TlSe-type thallium indium telluride by DFT-HSE06 -> complexity factor of the holes in HSE06 1.4, hole mass in HSE06, in the lightest direction 0.35 mₑ, hole mass in HSE06, in the heaviest direction 1.85 mₑ, least vertical distance from the holes' band to the next, near its edge, in HSE06 0.47 eV, assured complexity factor of the holes in HSE06 1.4, assured density-of-states mass of the holes in HSE06 0.60 mₑ